First-principles data

Formula, Case, Functional, Distance from the Ta solute to the nearest Si atom [Å], Distance from the Ta solute to the nearest Mo atom [Å], net Bader charge of the Ta solute [e], Voronoi cell volume of the Ta solute [Å3]
Ta on the Si site at the (112)[1-10] symmetric tilt grain boundary in C11b MoSi2, "lowest-energy site, one solute atom per 0.82 nm²", r²SCAN, 2.60, 2.76, 1.09, 17.6